CeZn2Al2 [I4/mmm], (100) surface, 6.2 Å film | SevenNet-0 (machine-learned potential) | surface energy: 1.00 J/m²
W2CoPt [I4/mmm, tetragonal] | MACE-MPA-0 (machine-learned potential) | elastic constant C44: 173.0 GPa | Poisson's ratio (Hill average): 0.313
LaO [I-43m, cubic], (110)-oriented surface, 10.5 Å slab | MACE-MPA-0 (machine-learned potential) | surface energy: 0.46 J/m²
Cs2AlH4F [P4/mmm, tetragonal] | MGGAC | hole mass (harmonic mean over directions): 1.155 m_e
YAgAl4Ge2 [R-3m, rhombohedral], (11-20)-oriented surface, 4.2 Å slab | r²SCAN | work function: 4.26 eV
MnSnS4 [P2/m, monoclinic], sheet, 2-layer | HSE | magnetic moment: 0.50 μB per atom
RbSrCl3 [Pnma, orthorhombic], (001)-oriented surface, 15.2 Å slab | r²SCAN | ionization energy: 7.06 eV
Y6As2SbBi3 [P-1, triclinic], Ca_Y center (next to 3 As and 3 Bi), 1 in every 18 substituted | r²SCAN+SOC (remark: doubtful: it includes the strain energy of another functional's geometry) | substitution energy: 0.55 eV
Ge2As2Te5 [P-3m1, trigonal], Sn_Ge center, 1 in every 8 substituted | LDA | theoretical widest gap near the Fermi level: 0.264 eV | theoretical gap between filled and empty levels: 0.264 eV
NaLiPo [P4/nmm, tetragonal] | HSE | theoretical widest gap near the Fermi level: 1.915 eV | theoretical gap between filled and empty levels: 1.915 eV
Y4SbP2Bi [P4/mmm] | GGA-PBEsol | formation energy: -1.26 eV per atom
La2PtCu3Al4 [P-4m2, tetragonal], Cd_Al center (site 2 of 3), 1 in every 16 substituted | vdW-DF3-opt1 (remark: doubtful: it includes the strain energy of another functional's geometry) | substitution energy: 0.71 eV
SrAu2Cu [R-3m, rhombohedral], (10-10)-oriented surface, 3.8 Å slab | GGA-PBEsol | work function: 4.56 eV
AgAu2VSe4 [P-42m, tetragonal] | GGA-PBEsol | hole mass (harmonic mean over directions): 0.407 m_e | highest zone-centre vibration of the computed cell: 289.5 cm⁻¹
Cd2Sn2Bi3Sb [C2] | r²SCAN | density: 6.732 g/cm³ | mean distance to the nearest neighbour: 2.856 Å | lattice constant a: 14.83 Å | lattice constant b: 6.735 Å | lattice constant c: 6.683 Å | β of the conventional cell: 116.5 °
InGa5PAs5 [Pm, monoclinic], neutral v_Ga center (site 3 of 5), supercell of 24 atoms | r²SCAN | mean outward shift of the defect site's first shell of neighbours: -0.098 Å | largest shift of a host atom: 0.194 Å
BaNbRhO6 [P312, trigonal], (11-20)-oriented surface, 7.9 Å slab | r²SCAN | mean distance to the nearest neighbour: 1.932 Å | distance between the film's outermost nuclei: 7.779 Å | shortest distance between two atoms: 1.707 Å
Co3PdNi6 [P21/m, monoclinic] | MACE-MPA-0 (machine-learned potential) | volume: 11.5 Å³ per atom
Cs2PbF6 [P-3m1, trigonal] | vdW-DF-cx (remark: doubtful) | theoretical widest gap near the Fermi level: 4.264 eV
NiGa5 [I4/mcm, tetragonal], Co_Ni center, 1 in every 4 substituted | r²SCAN (remark: doubtful) | substitution energy: 0.29 eV
SbVO4 [P21/c, monoclinic], (001)-oriented surface, 5.2 Å slab | r²SCAN (remark: not the ground state) | electron affinity: 4.84 eV
CaPd4Bi2 [P42/mnm, tetragonal], (100)-oriented surface, 12.0 Å slab | r²SCAN | mean distance to the nearest neighbour: 2.757 Å | distance between the film's outermost nuclei: 12.35 Å | shortest distance between two atoms: 2.673 Å
HfNb2C2 [C2/m, monoclinic], W_Nb center, 1 in every 14 substituted | r²SCAN+rVV10+SOC | density of states within about 0.4 eV of the Fermi level: 0.295 states/eV per atom
chalcopyrite CdGeP2, Cl_P center, 1 in every 16 substituted | HSE | lattice constant a: 5.764 Å | lattice constant c: 11.05 Å | mean distance from the doped site to its 4 nearest neighbours: 2.777 Å | change in volume per atom: 1.925 %